Simulation summary

kyanite (Al2SiO5), bismuth incorporated on the aluminum sublattice (site 4 of 4), 1 in 8 / optB86b-vdW (remark: doubtful: it includes the strain energy of another functional's geometry) / substitution energy: 7.28 eV
monoclinic GaAl4As2Sb3(010) surface in Cm, 6.3 Å film / r²SCAN / ionization energy: 5.24 eV